Simulation summary

compound	space group	case	functional	theoretical smallest valence-to-conduction band gap at the same k-point [eV]
monoclinic CuH2KTe2	Pm, monoclinic	-	r2SCANh	1.835
CdO4Zn3	-	sheet	HSE06	3.619